{"formula": "a Si vacancy near the interface of SiO2 on 4H-SiC(1-100)", "case": "1.9 Å into the 4H-SiC from interface 1, at a site bonded to 4 C", "xc": "HISS", "remark": "one site in one model; the defect moves or rebonds away from this site; its rebonding leaves an atom further out short of a bond; a broken-symmetry spin state; the same calculation in HSE06 missed its lab check", "effective correlation energy U (negative for negative-U behavior), charge state +1 [eV]": 0.87, "effective correlation energy U (negative for negative-U behavior), charge state 0 [eV]": 0.41}